formula  theory  electronic permittivity by r2SCAN  measured
B1 BaO  r2SCAN  3.88  electronic permittivity = 4 (square of refractive index)